Simulation summary

Formula, Space group, System, Method, Result
Fr3SnBr5, C2/c, -, r2SCAN+rVV10, magnetic moment 0.00 Bohr magnetons per atom
Na2Mn(CO3)2, No. 166, -, r2SCAN+U, heat of formation -1.88 eV per atom
MAX-phase Cr2GaN, -, kelvin: 600, PBEsol+DMFT at 600 K with no U on the anions, "proportion of states on the magnetic ions at the poorer edge of the DMFT band gap, defined as 0 if the gap is absent or set by a broad band 0.0 %"
RhTe6Br3, No. 167, spin-restricted, PBE, cell volume per atom 31.1 A^3/atom
LiBaNbO4 (lithium barium niobium oxide), No. 82, -, PBE, density ρ 4.21 g/cm^3; formation energy with respect to competing phases 22 meV/atom; crystal binding energy relative to isolated atoms 6.01 eV per atom
Rb2MoBr6 (rubidium molybdenum bromide), No. 139, -, r2SCAN+rVV10, magnetic moment 0.00 Bohr magnetons per atom
CsSr2GdTe4 (cesium strontium gadolinium telluride), No. 139, -, r2SCAN+rVV10, density ρ 5.26 g/cm^3; crystal binding energy relative to isolated atoms 4.05 eV per atom
LaThVN4 (lanthanum thorium vanadium nitride), No. 4, -, HSE06, calculated direct gap Eg^dir 2.68 eV
Cs2Ba(CO3)2, No. 166, -, r2SCAN+rVV10, density ρ 4.40 g/cm^3; formation energy with respect to competing phases 29 meV/atom; crystal binding energy relative to isolated atoms 5.46 eV per atom
Sc2CI, No. 194, -, r²SCAN, modulus of rigidity (G) 60 GPa; Young modulus 145 GPa
Be3Sc2F12 (beryllium scandium fluoride), No. 198, -, PBE0, heat of formation -3.78 eV per atom
U2ReC2 (uranium rhenium carbide), No. 139, -, r²SCAN, cell volume per atom 15.0 A^3/atom